Calculated properties

Compound & System & Method & Remark & Result \\
\hline
clean Si(001)-2×1 & reaction Ge2H6(g) → Ge2H5* + H* (dissociative adsorption; Ge2H5 goes to the Ge atom and H to the Si atom) at neighbouring atoms of two dimers in one row (bare Si and bare Ge), 2.36 nm² cell & r2SCAN+rVV10 & - & Ge-Ge distance at the transition state (a bond that the reaction forms) 3.05 Å; H-Si distance at the transition state (a bond that the reaction forms) 1.76 Å; Ge-H distance at the transition state (a bond that the reaction breaks) 1.73 Å; lower bound on the transition state's imaginary frequency 127 cm-1 \\
H-terminated Ge0.875Sn0.125(001)-(2×1) apart from the reaction site, pseudomorphically strained to Ge (−1.9%) & reaction Ge2H6(g) → GeH3* + GeH3* (dissociative adsorption) at the two atoms of one dimer (bare Ge and bare Ge), slab model with a 2.56 nm² lateral cell & r2SCAN+rVV10 & one random arrangement of the alloy & Ge-Ge distance at the transition state (a bond that the reaction forms, shorter of two) 2.79 Å; Ge-Ge distance at the transition state (a bond that the reaction forms, longer of two) 3.41 Å; Ge-Ge distance at the transition state (a bond that the reaction breaks) 2.66 Å; lower bound on the transition state's imaginary frequency 99 cm-1 \\
H-covered Ge(111) & reaction GeH2(g) + H* → GeH3* (insertion in a surface bond) at a surface Ge atom, 1.25 nm² cell & r2SCAN+rVV10 & - & Ge-Ge distance at the transition state (a bond that the reaction forms) 2.52 Å; Ge-H distance at the transition state (a bond that the reaction forms) 1.72 Å; Ge-H distance at the transition state (a bond that the reaction breaks) 1.88 Å; lower bound on the transition state's imaginary frequency 279 cm-1 \\